a free-standing (111) film of 5 cation layers cut from cubic (Fm-3m) ZrO2, with 2 × (O replaced by 2 F) on each face per 45 Å² cell by r²SCAN on r²SCAN+rVV10 geometries (remark: not checked against measurements) -> energy of the crystal that it was cut from relative to the bulk monoclinic (P21/c) phase 167.6 meV per cation